C1 Ge4 Hf1 Si4 (space group R3m, no. 160), external pressure of 7.5 GPa by r2SCAN meta-GGA => calculated band gap 0.00 eV
wurtzite HgTe (space group P63mc, no. 186), external pressure of 0.5 GPa by HSE06 hybrid DFT => calculated band gap 0.00 eV [expt.: HgTe (F-43m) at ambient pressure: band gap = 0.0 eV (300 K)]